At the hybrid DFT (HSE06) level, the In-vacancy pair (In$_{Zn}$–V$_{Se}$) in zincblende ZnSe in F-43m (minimum-energy configuration at every charge state) (remark: not checked against measurements) shows a min eig(P$_{ij}$), elastic dipole tensor, q = -1, E$_F$ − E$_{VBM}$ = 0 (positive for expansion) of -8.4 eV, an elastic dipole P$_{mid}$ (intermediate eigenvalue, positive for outward expansion of the crystal), charge -1, E$_F$ = VBM of -7.3 eV and a largest principal elastic dipole component, q = -1, Fermi level referenced to and set at the VBM (positive sign for lattice dilation) of -0.7 eV. According to hybrid DFT (HSE06), a Ti-on-Ga substitution in GaSb-I (minimum-energy configuration at every charge state) (remark: not checked against measurements) has a lowest eigenvalue of the elastic dipole tensor in charge state 0 (positive for lattice expansion) of 2.2 eV, an intermediate principal elastic dipole component, charge 0 (sign convention: positive = expansive) of 2.2 eV and a highest principal component of the elastic dipole tensor, P$_{max}$ (charge state 0, positive for expansion of the host) of 3.6 eV. According to hybrid DFT (HSE06), Ti on B's site next to a vacancy of B in BN in F-43m (in the lowest form on its migration path) (remark: not checked against measurements) has a min eig(P$_{ij}$), elastic dipole tensor, q = -2, E$_F$ − E$_{VBM}$ = 0 (positive for expansion) of 11.4 eV, an elastic dipole P$_{mid}$ (intermediate eigenvalue, positive for outward expansion of the crystal), charge -2, E$_F$ = VBM of 33.7 eV and a largest principal elastic dipole component, q = -2, Fermi level referenced to and set at the VBM (positive sign for lattice dilation) of 43.6 eV. According to DFT (r2SCAN), interstitial Ag in monoclinic ZrO2 in P21/c (in the lowest form on its migration path) (remark: a rival form or path lies close; the supercell may bias an open shell's anisotropy; not checked against measurements) has a min eig(P$_{ij}$), elastic dipole tensor, q = +2, E$_F$ − E$_{VBM}$ = 0 (positive for expansion) of 5.4 eV, an elastic dipole P$_{mid}$ (intermediate eigenvalue, positive for outward expansion of the crystal), charge +2, E$_F$ = VBM of 16.3 eV and a largest principal elastic dipole component, q = +2, Fermi level referenced to and set at the VBM (positive sign for lattice dilation) of 18.7 eV. According to DFT (r2SCAN), the Sc-vacancy pair (Sc$_{Y}$–V$_{Y}$) in C-type Y$_2$O$_3$ (in the lowest-energy configuration along its migration path) (remark: a rival form or path lies close; not checked against measurements) has a min eig(P$_{ij}$), elastic dipole tensor, q = -3, E$_F$ − E$_{VBM}$ = 0 (positive for expansion) of 0.8 eV, an elastic dipole P$_{mid}$ (intermediate eigenvalue, positive for outward expansion of the crystal), charge -3, E$_F$ = VBM of 2.7 eV and a largest principal elastic dipole component, q = -3, Fermi level referenced to and set at the VBM (positive sign for lattice dilation) of 12.3 eV. At the hybrid DFT (HSE06) level, the Fe-Sn pair (Fe$_{Ga}$–Sn$_{Ga}$) in monoclinic Ga$_2$O$_3$ (minimum-energy configuration at every charge state) (remark: the supercell may bias an open shell's anisotropy; not checked against measurements) shows a min eig(P$_{ij}$), elastic dipole tensor, q = +1, E$_F$ − E$_{VBM}$ = 0 (positive for expansion) of 7.6 eV, an elastic dipole P$_{mid}$ (intermediate eigenvalue, positive for outward expansion of the crystal), charge +1, E$_F$ = VBM of 9.6 eV and a largest principal elastic dipole component, q = +1, Fermi level referenced to and set at the VBM (positive sign for lattice dilation) of 10.3 eV. At the DD-r²SCAN level, the W-Y pair (W$_{Hf}$–Y$_{Hf}$) in ordered Hf$_{0.5}$Zr$_{0.5}$O$_2$ in Pc (ordered alloy, lowest-energy configuration for each charge state) (remark: not checked against measurements) shows a min eig(P$_{ij}$), elastic dipole tensor, q = +1, E$_F$ − E$_{VBM}$ = 0 (positive for expansion) of -1.2 eV, an elastic dipole P$_{mid}$ (intermediate eigenvalue, positive for outward expansion of the crystal), charge +1, E$_F$ = VBM of 3.7 eV and a largest principal elastic dipole component, q = +1, Fermi level referenced to and set at the VBM (positive sign for lattice dilation) of 6.4 eV. At the DFT (r2SCAN) level, Hf on Al's site next to a vacancy of O in theta-Al2O3 in C2/m (in its lowest form at each charge) (remark: not checked against measurements) shows a min eig(P$_{ij}$), elastic dipole tensor, q = -1, E$_F$ − E$_{VBM}$ = 0 (positive for expansion) of 4.9 eV, an elastic dipole P$_{mid}$ (intermediate eigenvalue, positive for outward expansion of the crystal), charge -1, E$_F$ = VBM of 6.7 eV and a largest principal elastic dipole component, q = -1, Fermi level referenced to and set at the VBM (positive sign for lattice dilation) of 20.7 eV. At the hybrid DFT (HSE06) level, the Sc-vacancy pair (Sc$_{Ga}$–V$_{Ga}$) in zincblende GaAs in F-43m (in the lowest-energy configuration along its migration path) (remark: a rival form or path lies close; the same calculation in r2SCAN missed its lab check) shows a min eig(P$_{ij}$), elastic dipole tensor, q = -3, E$_F$ − E$_{VBM}$ = 0 (positive for expansion) of -2.5 eV, an elastic dipole P$_{mid}$ (intermediate eigenvalue, positive for outward expansion of the crystal), charge -3, E$_F$ = VBM of -0.9 eV and a largest principal elastic dipole component, q = -3, Fermi level referenced to and set at the VBM (positive sign for lattice dilation) of -0.6 eV. At the DD-r²SCAN level, the F-Zn pair (F$_{O}$–Zn$_{Sn}$) in rutile SnO$_2$ (minimum-energy configuration at every charge state) (remark: the supercell may bias an open shell's anisotropy; not checked against measurements) shows a lowest eigenvalue of the elastic dipole tensor in charge state 0 (positive for lattice expansion) of -5.4 eV, an intermediate principal elastic dipole component, charge 0 (sign convention: positive = expansive) of 1.7 eV and a highest principal component of the elastic dipole tensor, P$_{max}$ (charge state 0, positive for expansion of the host) of 12.0 eV. At the DFT (r2SCAN) level, the Sr-vacancy pair (Sr$_{La}$–V$_{O}$) in hexagonal La$_2$O$_3$ in P-3m1 (minimum-energy configuration at every charge state) (remark: not checked against measurements) shows a min eig(P$_{ij}$), elastic dipole tensor, q = +1, E$_F$ − E$_{VBM}$ = 0 (positive for expansion) of 0.0 eV, an elastic dipole P$_{mid}$ (intermediate eigenvalue, positive for outward expansion of the crystal), charge +1, E$_F$ = VBM of 0.0 eV and a largest principal elastic dipole component, q = +1, Fermi level referenced to and set at the VBM (positive sign for lattice dilation) of 1.4 eV. According to DD-r²SCAN, the Al-Ta pair (Al$_{Hf}$–Ta$_{Hf}$) in orthorhombic HfO$_2$ in Pca2$_1$ (minimum-energy configuration at every charge state) (remark: the supercell may bias an open shell's anisotropy; not checked against measurements) has a min eig(P$_{ij}$), elastic dipole tensor, q = -1, E$_F$ − E$_{VBM}$ = 0 (positive for expansion) of -10.1 eV, an elastic dipole P$_{mid}$ (intermediate eigenvalue, positive for outward expansion of the crystal), charge -1, E$_F$ = VBM of -7.4 eV and a largest principal elastic dipole component, q = -1, Fermi level referenced to and set at the VBM (positive sign for lattice dilation) of 2.6 eV. According to hybrid DFT (HSE06), the divacancy (V$_{Ge}$–V$_{Ge}$) in diamond-cubic Ge (minimum-energy configuration at every charge state) (remark: the spin is unsure) has a min eig(P$_{ij}$), elastic dipole tensor, q = -2, E$_F$ − E$_{VBM}$ = 0 (positive for expansion) of -15.4 eV, an elastic dipole P$_{mid}$ (intermediate eigenvalue, positive for outward expansion of the crystal), charge -2, E$_F$ = VBM of -15.4 eV and a largest principal elastic dipole component, q = -2, Fermi level referenced to and set at the VBM (positive sign for lattice dilation) of -8.2 eV. According to hybrid DFT (HSE06), the Al-O pair (Al$_{Si}$–O$_{i}$) in 4H-SiC in P6$_3$mc (minimum-energy configuration at every charge state) (remark: not checked against measurements) has a min eig(P$_{ij}$), elastic dipole tensor, q = +1, E$_F$ − E$_{VBM}$ = 0 (positive for expansion) of 10.8 eV, an elastic dipole P$_{mid}$ (intermediate eigenvalue, positive for outward expansion of the crystal), charge +1, E$_F$ = VBM of 15.0 eV and a largest principal elastic dipole component, q = +1, Fermi level referenced to and set at the VBM (positive sign for lattice dilation) of 28.9 eV. At the DFT (r2SCAN) level, the B-Bi pair (B$_{Si}$–Bi$_{Si}$) in Si-I (minimum-energy configuration at every charge state) shows a lowest eigenvalue of the elastic dipole tensor in charge state 0 (positive for lattice expansion) of -1.4 eV, an intermediate principal elastic dipole component, charge 0 (sign convention: positive = expansive) of -1.4 eV and a highest principal component of the elastic dipole tensor, P$_{max}$ (charge state 0, positive for expansion of the host) of 0.7 eV. At the DD-r²SCAN level, the Li-Ti pair (Li$_{Mg}$–Ti$_{Mg}$) in rocksalt MgO (minimum-energy configuration at every charge state) (remark: the supercell may bias an open shell's anisotropy; not checked against measurements) shows a min eig(P$_{ij}$), elastic dipole tensor, q = -1, E$_F$ − E$_{VBM}$ = 0 (positive for expansion) of 3.8 eV, an elastic dipole P$_{mid}$ (intermediate eigenvalue, positive for outward expansion of the crystal), charge -1, E$_F$ = VBM of 4.4 eV and a largest principal elastic dipole component, q = -1, Fermi level referenced to and set at the VBM (positive sign for lattice dilation) of 6.3 eV. According to RPBE, the Ge–vacancy pair (Ge$_{Ni}$–V$_{Ni}$) in cubic Ni in Fm-3m (in the lowest-energy configuration along its migration path) (remark: this method missed its lab check) has a lowest principal elastic dipole moment (positive sign: defect expands the lattice) of -2.3 eV, a middle principal value of the elastic dipole tensor P$_{ij}$ (positive = expands the crystal) of -1.9 eV and a largest principal value of the elastic dipole tensor (positive for lattice expansion) of -1.7 eV. At the DFT (r2SCAN) level, the Ge-Ti pair (Ge$_{Al}$–Ti$_{Al}$) in wurtzite AlN (minimum-energy configuration at every charge state) (remark: not checked against measurements) shows a min eig(P$_{ij}$), elastic dipole tensor, q = +1, E$_F$ − E$_{VBM}$ = 0 (positive for expansion) of 4.1 eV, an elastic dipole P$_{mid}$ (intermediate eigenvalue, positive for outward expansion of the crystal), charge +1, E$_F$ = VBM of 5.9 eV and a largest principal elastic dipole component, q = +1, Fermi level referenced to and set at the VBM (positive sign for lattice dilation) of 10.6 eV. According to DFT (PBEsol), interstitial Sb in zinc-blende GaP in F-43m (in the lowest form on its migration path) (remark: a rival form or path lies close; not checked against measurements) has a min eig(P$_{ij}$), elastic dipole tensor, q = +1, E$_F$ − E$_{VBM}$ = 0 (positive for expansion) of 11.0 eV, an elastic dipole P$_{mid}$ (intermediate eigenvalue, positive for outward expansion of the crystal), charge +1, E$_F$ = VBM of 17.1 eV and a largest principal elastic dipole component, q = +1, Fermi level referenced to and set at the VBM (positive sign for lattice dilation) of 27.8 eV. At the HSEsol level, the Ga-H pair (Ga$_{Si}$–H$_{i}$) in quartz (SiO$_2$) in P3$_2$21 (minimum-energy configuration at every charge state) (remark: not checked against measurements) shows a lowest eigenvalue of the elastic dipole tensor in charge state 0 (positive for lattice expansion) of 0.4 eV, an intermediate principal elastic dipole component, charge 0 (sign convention: positive = expansive) of 1.2 eV and a highest principal component of the elastic dipole tensor, P$_{max}$ (charge state 0, positive for expansion of the host) of 4.4 eV. According to hybrid DFT (HSE06), Ca on La's site next to interstitial H in rhombohedral LaAlO3 in R-3c (in its lowest form at each charge) (remark: rough, as the host's stress is far from linear; the pair may not be bound; not checked against measurements) has a min eig(P$_{ij}$), elastic dipole tensor, q = -2, E$_F$ − E$_{VBM}$ = 0 (positive for expansion) of -4.8 eV, an elastic dipole P$_{mid}$ (intermediate eigenvalue, positive for outward expansion of the crystal), charge -2, E$_F$ = VBM of 10.8 eV and a largest principal elastic dipole component, q = -2, Fermi level referenced to and set at the VBM (positive sign for lattice dilation) of 13.4 eV. At the hybrid DFT (HSE06) level, As on Te's site next to Cl on Te's site in zinc-blende CdTe in F-43m (in its lowest form at each charge) (remark: not checked against measurements) shows a lowest eigenvalue of the elastic dipole tensor in charge state 0 (positive for lattice expansion) of -4.1 eV, an intermediate principal elastic dipole component, charge 0 (sign convention: positive = expansive) of -4.0 eV and a highest principal component of the elastic dipole tensor, P$_{max}$ (charge state 0, positive for expansion of the host) of -1.3 eV. At the hybrid DFT (HSE06) level, the Mn-O pair (Mn$_{Ga}$–O$_{N}$) in wurtzite GaN (minimum-energy configuration at every charge state) (remark: the pair may not be bound; not checked against measurements) shows a min eig(P$_{ij}$), elastic dipole tensor, q = +2, E$_F$ − E$_{VBM}$ = 0 (positive for expansion) of -4.0 eV, an elastic dipole P$_{mid}$ (intermediate eigenvalue, positive for outward expansion of the crystal), charge +2, E$_F$ = VBM of 2.2 eV and a largest principal elastic dipole component, q = +2, Fermi level referenced to and set at the VBM (positive sign for lattice dilation) of 8.2 eV. At the DD-r²SCAN level, Ge on Si's site next to a vacancy of N in beta-Si3N4 in P63/m (in its lowest form at each charge) (remark: not checked against measurements) shows a min eig(P$_{ij}$), elastic dipole tensor, q = -1, E$_F$ − E$_{VBM}$ = 0 (positive for expansion) of -10.6 eV, an elastic dipole P$_{mid}$ (intermediate eigenvalue, positive for outward expansion of the crystal), charge -1, E$_F$ = VBM of -1.7 eV and a largest principal elastic dipole component, q = -1, Fermi level referenced to and set at the VBM (positive sign for lattice dilation) of 17.3 eV. At the hybrid DFT (HSE06) level, a Ti interstitial in α-quartz GeO$_2$ in P3$_1$21 (in the lowest-energy configuration along its migration path) (remark: a rival form or path lies close; not checked against measurements) shows a min eig(P$_{ij}$), elastic dipole tensor, q = +4, E$_F$ − E$_{VBM}$ = 0 (positive for expansion) of -11.3 eV, an elastic dipole P$_{mid}$ (intermediate eigenvalue, positive for outward expansion of the crystal), charge +4, E$_F$ = VBM of -7.6 eV and a largest principal elastic dipole component, q = +4, Fermi level referenced to and set at the VBM (positive sign for lattice dilation) of -1.9 eV. At the hybrid DFT (HSE06) level, a Se-on-O substitution in wurtzite ZnO in P6$_3$mc (minimum-energy configuration at every charge state) (remark: not checked against measurements) shows a min eig(P$_{ij}$), elastic dipole tensor, q = +1, E$_F$ − E$_{VBM}$ = 0 (positive for expansion) of 12.4 eV, an elastic dipole P$_{mid}$ (intermediate eigenvalue, positive for outward expansion of the crystal), charge +1, E$_F$ = VBM of 17.5 eV and a largest principal elastic dipole component, q = +1, Fermi level referenced to and set at the VBM (positive sign for lattice dilation) of 17.5 eV. According to hybrid DFT (HSE06), P on Si's site next to Y on Hf's site in HfSiO4 in I41/amd (in its lowest form at each charge) (remark: the supercell may bias an open shell's anisotropy; not checked against measurements) has a min eig(P$_{ij}$), elastic dipole tensor, q = +1, E$_F$ − E$_{VBM}$ = 0 (positive for expansion) of 6.1 eV, an elastic dipole P$_{mid}$ (intermediate eigenvalue, positive for outward expansion of the crystal), charge +1, E$_F$ = VBM of 11.1 eV and a largest principal elastic dipole component, q = +1, Fermi level referenced to and set at the VBM (positive sign for lattice dilation) of 14.9 eV. According to hybrid DFT (HSE06), P on Si's site next to P on Si's site in ZrSiO4 in I41/amd (in its lowest form at each charge) (remark: not checked against measurements) has a lowest eigenvalue of the elastic dipole tensor in charge state 0 (positive for lattice expansion) of 3.4 eV, an intermediate principal elastic dipole component, charge 0 (sign convention: positive = expansive) of 4.1 eV and a highest principal component of the elastic dipole tensor, P$_{max}$ (charge state 0, positive for expansion of the host) of 7.7 eV. According to hybrid DFT (HSE06), interstitial W in cubic Sc2O3 in Ia-3 (in the lowest form on its migration path) (remark: the supercell may bias an open shell's anisotropy; not checked against measurements) has a min eig(P$_{ij}$), elastic dipole tensor, q = +2, E$_F$ − E$_{VBM}$ = 0 (positive for expansion) of 13.6 eV, an elastic dipole P$_{mid}$ (intermediate eigenvalue, positive for outward expansion of the crystal), charge +2, E$_F$ = VBM of 15.6 eV and a largest principal elastic dipole component, q = +2, Fermi level referenced to and set at the VBM (positive sign for lattice dilation) of 17.8 eV. According to DFT (r2SCAN), O on F's site next to Y on Ca's site in CaF2 in Fm-3m (in its lowest form at each charge) (remark: the supercell may bias an open shell's anisotropy; not checked against measurements) has a min eig(P$_{ij}$), elastic dipole tensor, q = +1, E$_F$ − E$_{VBM}$ = 0 (positive for expansion) of -1.3 eV, an elastic dipole P$_{mid}$ (intermediate eigenvalue, positive for outward expansion of the crystal), charge +1, E$_F$ = VBM of 2.4 eV and a largest principal elastic dipole component, q = +1, Fermi level referenced to and set at the VBM (positive sign for lattice dilation) of 3.0 eV.